First-principles data

Crystal; Space group; Functional; Onset of direct absorption at 1 per μm [eV]; Calculated onset above band gap [eV]; Onset of direct absorption at 10 per μm [eV]; Direct absorption at 589 nm [per μm]; Efficiency of an ideal solar cell 0.5 μm thick by direct absorption [%]
Ac1 Cs1 S1 Se1; R3m, rhombohedral; r2SCAN+rVV10 shifted to the HSE06 gap; 3.64; 0.13; 3.95; 0.00; 0.7